DFT results

| crystal | space group | case | functional | remark | result |
|---|---|---|---|---|---|
| InGa5P6 | P3m1, #156 | - | PBE+D3(BJ) | doubtful: it includes the strain energy of another functional's geometry | heat of formation -0.33 eV/atom |
| NbSSe | P6_3mc, #186 | 2D form, 4-layer stack | DFT-LDA | - | work function φ 6.07 eV |